r2SCAN+rVV10 run on W(110), with half a layer of O in threefold hollows (2×1), reaction RuCp2 → C10H9Ru* + H* (by C-H scission, on the surface's metal atoms; RuCp2 = bis(cyclopentadienyl)ruthenium), 1.13 nm² cell (remark: this method missed its lab check on barriers) finished: activation barrier from the adsorbed state = 0.64 eV, TS energy relative to separated reactants = -0.15 eV
transition-state theory on r2SCAN+rVV10 run on a-HfO2 with an OH site density of 6.7 sites/nm², reaction MoCp2H2 → MoH(C5H5)2* + H* (MoCp2H2 = bis(cyclopentadienyl)dihydridomolybdenum), 1.19 nm² surface unit cell, gas-phase pressure of 10 Pa (remark: this method missed its lab check on sticking probabilities; from a constrained structure, not a true saddle; one patch of a glass that a learned potential made; the product can fall back, so it assumes a further step that takes 1 s; with estimated vibrations) finished: log10(net TOF / s⁻¹) at 150 °C, without competing reactions = -18.5, log10(net TOF / s⁻¹) at 250 °C, without competing reactions = -16.4, log10(net TOF / s⁻¹) at 350 °C, without competing reactions = -16.1, log10(net TOF / s⁻¹) at 450 °C, without competing reactions = -15.9
transition-state theory on rev-vdW-DF2//r2SCAN+rVV10 run on bare TiN(100) slab, reaction NiCp2 → Ni(C5H5)* + C5H5* (NiCp2 = bis(cyclopentadienyl)nickel) at a full inhibitor layer of aniline (bound by aniline → C6H6N* + ½ H2; 4.5 per nm²), less one molecule per cell,, 1.78 nm² surface unit cell, gas-phase pressure of 10 Pa (remark: not checked against measurements; from a constrained structure, not a true saddle; the final products' energy is unknown; with estimated vibrations) finished: log10(net TOF / s⁻¹) at 150 °C, without competing reactions = -36.7, log10(net TOF / s⁻¹) at 250 °C, without competing reactions = -29.7, log10(net TOF / s⁻¹) at 350 °C, without competing reactions = -24.8
transition-state theory on r2SCAN+rVV10 run on disordered RuO2/Ru(0001) with 3.8 OH nm⁻², a stand-in for ruthenium's native oxide, reaction [C4H9S]* + Hf(NMe2)4 → NMe2* + [C4H9S]Hf(NMe2)3 (Hf(NMe2)4 = tetrakis(dimethylamido)hafnium) at a full inhibitor layer of butanethiol (bound by BuSH + OH* → C4H9S* + H2O; 3.8 per nm²), 1.57 nm² surface unit cell, gas-phase pressure of 10 Pa (remark: not checked against measurements; from a constrained structure, not a true saddle; its electronic state is in doubt; one patch of a glass that a learned potential made; with estimated vibrations) finished: Arrhenius activation energy for reaction from the adsorbed state (250 °C) = 1.77 eV, decadic logarithm of the rate coefficient in s⁻¹ for reaction out of the adsorbed state at 250 °C = -7.0, log10 of the reaction probability at 250 °C = -16.2
transition-state theory on r2SCAN+rVV10 run on bare (111) face of copper, reaction [C6H6N]* + Ta(NtBu)(NMe2)3 → NMe2* + [C6H6N]Ta(NtBu)(NMe2)2 (Ta(NtBu)(NMe2)3 = (tert-butylimido)tris(dimethylamido)tantalum) at a full inhibitor layer of aniline (bound by aniline → C6H6N* + ½ H2; 5.4 per nm²), 1.48 nm² surface unit cell, gas-phase pressure of 10 Pa (remark: not checked against measurements; a surface atom is drawn up, over an unknown barrier; an inhibitor lifts off the surface, over an unknown barrier; from a constrained structure, not a true saddle; the products lie above the transition state; with estimated vibrations) finished: Arrhenius activation energy for reaction from the adsorbed state (250 °C) = 1.97 eV, log10 of the forward prefactor in s⁻¹ at 250 °C, with the adsorbed state as the initial state = 11.1, decadic logarithm of the rate coefficient in s⁻¹ for reaction out of the adsorbed state at 250 °C = -7.9, base-10 logarithm of the reverse rate coefficient in s⁻¹ at 250 °C = 8.2, log10 of the reaction probability at 250 °C = -23.2
optB88-vdW//r2SCAN+rVV10 run on hydroxylated hexagonal La2O3(0001), with 10.0 OH per nm², MoO2Cl2 adsorbed on a full inhibitor layer of aniline (bound by aniline + OH* → C6H6N* + H2O; 3.3 per nm²), 1.20 nm² cell (remark: not checked against measurements; the slab has a lower form; the surface has many forms, and lower ones may exist) finished: non-dissociative adsorption energy (negative if bound) = -0.89 eV
transition-state theory on rev-vdW-DF2//r2SCAN+rVV10 run on bare (0001) face of ruthenium, reaction [C5H14NSi]* + Ru(acac)3 → acac* + [C5H14NSi]Ru(acac)2* (Ru(acac)3 = tris(acetylacetonato)ruthenium) at a full inhibitor layer of (dimethylamino)trimethylsilane (bound by SiMe3(NMe2) → SiC5H14N* + ½ H2; 1.9 per nm²), 1.57 nm² surface unit cell, gas-phase pressure of 10 Pa (remark: not checked against measurements; from a constrained structure, not a true saddle; with estimated vibrations) finished: decadic logarithm of the rate coefficient in s⁻¹ for reaction out of the adsorbed state at 250 °C = -27.9
transition-state theory on rev-vdW-DF2//r2SCAN+rVV10 run on amorphous WO3 with 4.1 OH per nm² (a model of tungsten's native oxide), carrying the product of O-H* + MoCp2H2 → O-MoH2(C5H5)* + CpH, reaction MoH2(C5H5)* + H2 → MoH3(C5H5)* + H* (with that H on an atom that held the fragment), 1.46 nm² cell, gas at 10 Pa (remark: not checked against measurements; a higher saddle may lie on the way; an unconfirmed saddle; one patch of a glass that a learned potential made) finished: Arrhenius activation energy for reaction from the adsorbed state (250 °C) = 0.85 eV, decadic logarithm of the rate coefficient in s⁻¹ for reaction out of the adsorbed state at 250 °C = 2.5, log10(forward TOF / s⁻¹) at 250 °C, without the back reaction = -5.7
r2SCAN+rVV10 run on a-SiO2 with an OH site density of 4.1 sites/nm², reaction O-H* + RuCpEt(CO)2 → O-RuEt(CO)2* + CpH (RuCpEt(CO)2 = dicarbonyl(cyclopentadienyl)(ethyl)ruthenium) at a full inhibitor layer of bis(dimethylamino)dimethylsilane (bound by SiMe2(NMe2)2 + H* → SiC4H12N* + C2H7N; 2.1 per nm²), less one molecule per cell,, cell footprint 1.45 nm² (remark: not checked against measurements; one patch of a glass that a learned potential made; the reference layer relaxed to a lower form; the slab has a lower form) finished: TS energy relative to separated reactants = 1.38 eV, activation barrier from the adsorbed state = 2.15 eV, transition-state energy difference between the inhibited and uninhibited surfaces (inhibited − uninhibited, each at its best site) = 0.89 eV, reaction energy from the separated reactants to the adsorbed products = 0.89 eV, reaction energy from the separated reactants to the separated products = 0.68 eV
transition-state theory on optB88-vdW//r2SCAN+rVV10 run on Si(100)-(2×1):H with one H per dimer atom, reaction Mo(NtBu)2(NMe2)2 → MoC12H30N4(H)* (in which the surface's Si-H bond parts, with what it took from the surface in brackets; Mo(NtBu)2(NMe2)2 = bis(tert-butylimido)bis(dimethylamido)molybdenum), 2.36 nm² surface unit cell, gas-phase pressure of 10 Pa (remark: r2SCAN+rVV10 missed its lab check on sticking probabilities; from a constrained structure, not a true saddle; with estimated vibrations) finished: decadic logarithm of the rate coefficient in s⁻¹ for reaction out of the adsorbed state at 250 °C = 9.1
optB88-vdW//r2SCAN+rVV10 run on clean distorted cubic-phase TaN(100), reaction HfCp2Cl2 → C10H9Cl2Hf* + H* (by C-H scission, with the H going to the surface's N; HfCp2Cl2 = dichlorobis(cyclopentadienyl)hafnium), cell footprint 1.54 nm² (remark: r2SCAN+rVV10 missed its lab check on barriers; a structure isn't fully relaxed; its electronic state is in doubt; the ideal slab's distortion is peculiar to this cell) finished: activation barrier from the adsorbed state = 0.80 eV, TS energy relative to separated reactants = -1.64 eV
r2SCAN+rVV10 run on bare (110) face of molybdenum, reaction [C6H5N]H* + Ta(NtBu)(NMe2)3 → [C6H5N]Ta(NtBu)(NMe2)2* + HNMe2 (Ta(NtBu)(NMe2)3 = (tert-butylimido)tris(dimethylamido)tantalum) at a full inhibitor layer of aniline (bound by aniline → C6H6N* + ½ H2; 2.6 per nm²), cell footprint 1.54 nm² (remark: not checked against measurements) finished: TS energy relative to separated reactants = 0.54 eV, activation barrier from the adsorbed state = 1.49 eV, reaction energy from the separated reactants to the adsorbed products = -0.34 eV, reaction energy from the separated reactants to the separated products = -0.37 eV
rev-vdW-DF2//r2SCAN+rVV10 run on AlN(0001), with NH2 on three in four of the top Al atoms and NH3 on the rest, carrying the product of N-H* + Ru(EtCp)(NC4H4) → N-Ru(EtCp)* + pyrrole, reaction Ru(EtCp)* + H2 → RuH* + EtCpH, 1.00 nm² cell (remark: not checked against measurements; the polar slab has an unscreened field; the precursor's own reaction is doubtful) finished: reaction energy from the separated reactants to the adsorbed products = 1.05 eV, reaction energy from the separated reactants to the separated products = 3.21 eV, energy cost of desorbing the volatile by-product = 2.16 eV
rev-vdW-DF2//r2SCAN+rVV10 run on wurtzite CoO(0001) with 5.7 bridging OH per nm² (a model of cobalt's native oxide), carrying the product of MoO2Cl2 → MoO2Cl* + Cl*, reaction MoO2Cl* + H2 → MoHO2* + HCl, cell footprint 1.40 nm² (remark: not checked against measurements; this method nearly closes the oxide's gap) finished: activation barrier from the adsorbed state = 1.27 eV, TS energy relative to separated reactants = 1.21 eV, reaction energy from the separated reactants to the adsorbed products = 1.08 eV, reaction energy from the separated reactants to the separated products = 1.27 eV, energy cost of desorbing the volatile by-product = 0.19 eV
transition-state theory on r2SCAN+rVV10 run on bare Co(0001), reaction MoO2Cl2 → MoO2Cl2* (between the inhibitors) at a full inhibitor layer of butanal (bound by butanal → C4H7O* + ½ H2; 6.1 per nm²), less one molecule per cell,, 1.47 nm² cell, gas at 10 Pa (remark: not checked against measurements; from a constrained structure, not a true saddle; the inhibitors move aside, over an unknown barrier; the product can fall back, so it assumes a further step that takes 1 s; the reference layer relaxed to a lower form; the top may be a constrained point on the way into the layer; with estimated vibrations) finished: log10(net TOF / s⁻¹) at 250 °C, without competing reactions = -2.7, log10(net TOF / s⁻¹) at 400 °C, without competing reactions = -2.2, log10(net TOF / s⁻¹) at 550 °C, without competing reactions = -2.4
transition-state theory on r2SCAN+rVV10 run on amorphous Si3N4 with 4.3 NH2 and 4.3 NH per nm², carrying the product of N-H* + MoCp2H2 → N-MoH2(C5H5)* + CpH, H2 adsorbed, 1.16 nm² surface unit cell, gas-phase pressure of 10 Pa (remark: not checked against measurements; includes a rearrangement of the surface; one patch of a glass that a learned potential made; the slab has a lower form) finished: log10(θ) at adsorption-desorption equilibrium for the intact molecule, 250 °C, reactions ignored = -9.5